Computed values

According to transition-state theory on rev-vdW-DF2//r2SCAN+rVV10, the reaction Ru(chd)(CO)3 → Ru(chd)(CO)2* + CO (Ru(chd)(CO)3 = tricarbonyl(1,3-cyclohexadiene)ruthenium) at a full inhibitor layer of acetic acid (bound by AcOH + OH* → C2H3O2* + H2O; 3.4 per nm²), less one molecule per cell, on amorphous SiO2 with 4.1 OH per nm² (1.45 nm² cell, gas at 10 Pa) (remark: not checked against measurements; one patch of a glass that a learned potential made; the slab has a lower form; with estimated vibrations) has a lg(r_net / s⁻¹) per site, competing pathways excluded, T = 150 °C of -13.2, a lg(r_net / s⁻¹) per site, competing pathways excluded, T = 250 °C of -10.7 and a lg(r_net / s⁻¹) per site, competing pathways excluded, T = 350 °C of -8.9.